amorphous 1:1:4 indium-gallium-zinc oxide, In atom (with a share of the trapped electrons; neighbours O at 2.07, 2.09 and 2.27 Å; nearest metal Zn at 2.45 Å; 4.27 Å from the defect) at interstitial H (charge -1; as a hydroxyl; nearest metals Ga at 2.5 Å, Zn at 2.6 Å, Zn at 2.6 Å, In at 2.6 Å and Zn at 2.7 Å)
functional: r2SCAN
remark: not checked against measurements; a learned potential made the glass; it may ionize in a larger cell; metals trap two of the electrons, and in HSE06 such forms are almost never as stable as charge +1; without the cell's charged background, about 0.2 eV higher per unit of positive charge; with the core hole its sign may differ
initial-state contribution to the In 1s binding energy shift from the average over In atoms in the defect-free film: -0.31 eV
initial-state indium 1s core-electron binding energy minus that of the same atom without the defect: -0.39 eV

amorphous In-Ga-Zn oxide (In:Ga:Zn = 5:1:6), In atom (bonded to 6 O; to 5 O without the defect; 2.95 Å from the defect) at an O vacancy (charge +2; the missing O was bonded to 3 In and 1 Zn; nearest metals In at 2.4 Å, In at 2.5 Å, Zn at 2.7 Å, In at 2.9 Å and Zn at 3.1 Å)
functional: r2SCAN
remark: not checked against measurements; a learned potential made the glass; without the cell's charged background, about 0.2 eV higher per unit of positive charge; with the core hole its sign may differ
initial-state contribution to the In 1s binding energy shift from the average over In atoms in the defect-free film: 0.02 eV
initial-state indium 1s core-electron binding energy minus that of the same atom without the defect: -0.01 eV

amorphous In-Ga-Zn oxide (In:Ga:Zn = 2:1:1), In atom (with a share of the trapped electrons; neighbours O at 2.14, 2.19, 2.22, 2.29 and 2.53 Å; nearest metal Zn at 2.85 Å; 1.84 Å from the defect) at an O vacancy (charge 0; the missing O was bonded to 3 In and 1 Zn; nearest metals In at 1.8 Å, In at 2.0 Å, Zn at 2.1 Å, In at 2.6 Å and Ga at 3.3 Å)
functional: r2SCAN
remark: not checked against measurements; a learned potential made the glass; with the core hole its sign may differ
initial-state contribution to the In 1s binding energy shift from the average over In atoms in the defect-free film: 0.19 eV
initial-state indium 1s core-electron binding energy minus that of the same atom without the defect: 0.50 eV

amorphous In-Ga oxide (In:Ga = 3:1), In atom (neighbours O at 2.17, 2.20, 2.24, 2.26, 2.27 and 2.33 Å; nearest metal Ga at 2.94 Å; 1.98 Å from the defect) at an O vacancy (charge +2; the missing O was bonded to 4 In; nearest metals In at 2.0 Å, In at 2.2 Å, In at 2.3 Å, In at 3.0 Å and Ga at 3.2 Å)
functional: r2SCAN
remark: not checked against measurements; a learned potential made the glass; without the cell's charged background, about 0.2 eV higher per unit of positive charge; with the core hole its sign may differ
initial-state contribution to the In 1s binding energy shift from the average over In atoms in the defect-free film: 0.92 eV
initial-state indium 1s core-electron binding energy minus that of the same atom without the defect: 0.78 eV